Computed values

Cd3SeTe2 (P3m1), -3.6% uniaxial strain along [0001] / PET-MAD-S 1.6 (machine-learned potential) / lowest optical phonon frequency at Γ (imaginary shown as negative) 24.17 1/cm
Pb2ZrTaO6 (Fm-3m) / MACE-MPA-0 (machine-learned potential) / lowest optical phonon frequency at Γ (imaginary shown as negative) -111.5 1/cm
wurtzite AlN, +1.6% strain along [0001], no Poisson relaxation / r²SCAN / lowest optical phonon frequency at Γ (imaginary shown as negative) 247.2 1/cm
LaVTaO6 (P312) / PET-OMat-S (machine-learned potential) / lowest optical phonon frequency at Γ (imaginary shown as negative) -184.2 1/cm
InGaSSe (P3̄m1, trigonal), (0001) in-plane biaxial strain of +3.6%, no out-of-plane cell relaxation / PBE+D3(BJ) / lowest optical phonon frequency at Γ (imaginary shown as negative) 16.92 1/cm
LaYNb₂O₈ (C2, monoclinic) / PBE / lowest optical phonon frequency at Γ (imaginary shown as negative) 96.59 1/cm
MoTaTe₄ (P6̄m2, hexagonal) / rVV10 / lowest optical phonon frequency at Γ (imaginary shown as negative) 20.64 1/cm
antiperovskite Ca3SnO (Pm-3m), +0.75% biaxial strain in the (001) plane / PBE / lowest optical phonon frequency at Γ (imaginary shown as negative) 106.8 1/cm
greenockite (CdS), (0001) in-plane biaxial strain of +1.5%, no out-of-plane cell relaxation / PBE / lowest optical phonon frequency at Γ (imaginary shown as negative) 45.41 1/cm
GeSi5 (P3m1), +2.25% biaxial strain in the (0001) plane / PBEsol / lowest optical phonon frequency at Γ (imaginary shown as negative) 80.37 1/cm
In₂SeS, nanosheet / PET-OMAD-S (machine-learned potential) / lowest optical phonon frequency at Γ (imaginary shown as negative) 30.15 1/cm
Ni₂CuAl₂ (P3m1, trigonal) / EAM (force field) / lowest optical phonon frequency at Γ (imaginary shown as negative) 113.4 1/cm
Ga₂AlAs₂Sb (I4̄m2, tetragonal) / PET-MAD-S 1.6 (machine-learned potential) / lowest optical phonon frequency at Γ (imaginary shown as negative) 69.45 1/cm
LaWSb₃ (Pbcm, orthorhombic) / SevenNet-l3i5 (machine-learned potential) / lowest optical phonon frequency at Γ (imaginary shown as negative) 18.06 1/cm
Sc₂GaN₃ (P3̄m1, trigonal) / PBEsol / lowest optical phonon frequency at Γ (imaginary shown as negative) 119.3 1/cm / mean electronic dielectric constant ε_∞ 9.710
ZrWN (P3m1, trigonal) / SevenNet-0 (machine-learned potential) / lowest optical phonon frequency at Γ (imaginary shown as negative) 99.37 1/cm